DFT results

Task: estimate the BEEF-vdW result for TiWCu (P4/nmm).
Answer: formation energy -0.11 eV per atom

Task: estimate the WC result for K3 Na1 Se4 Zr1 (P$\bar{4}$3m, No. 215).
Answer: formation energy -1.11 eV per atom